Computed values

[r²SCAN] Y6Fe3Ni (Amm2), (010) surface: surface energy γ = 1.19 J/m^2
[r²SCAN] (210) WGe2 surface (Pnma): surface energy γ = 1.94 J/m^2
[r²SCAN] (11-3) Cs5Ge2TeS6 surface (C2/m): surface energy γ = 0.13 J/m^2
[r²SCAN] (103) Co2Rh surface (I4/mmm): surface energy γ = 2.28 J/m^2
[r²SCAN] (111) Ti4MnCo3 surface (Im-3m): surface energy γ = 2.59 J/m^2
[r²SCAN] CoNi4Pt (Cmmm), (131) surface: surface energy γ = 1.97 J/m^2
[r2SCAN+rVV10] (10-14) La2SnS surface (R-3m): surface energy γ = 0.72 J/m^2
[r²SCAN] (331) CoIr7 surface (Fm-3m): surface energy γ = 2.84 J/m^2
[r2SCAN+rVV10] (100) Y4CoPd3Sb4 surface (P-43m): surface energy γ = 1.28 J/m^2
[r²SCAN] (110) TiO2 surface (C2): surface energy γ = 0.74 J/m^2 [experiment: TiO2 (rutile, P42/mnm): mean surface energy = 2.2 J/m² (calorimetry)]
[r²SCAN] WReC2 (P63/mmc), (21-30) surface: surface energy γ = 3.48 J/m^2
[r²SCAN] Mn4Rh2IrPt (I4/mmm), (213) surface: surface energy γ = 2.26 J/m^2
[r²SCAN] (010) NaCuSn2F10·2H2O surface (P1): surface energy γ = 0.23 J/m^2
[r²SCAN] (110) TcO2 surface (P4_2/mnm): surface energy γ = 1.39 J/m^2
[r²SCAN] (111) Ti2Mn3CoGa2 surface (Pn-3m): surface energy γ = 2.00 J/m^2
[r²SCAN] Sr2Th4H13 (Pmm2), (001) surface: surface energy γ = 0.94 J/m^2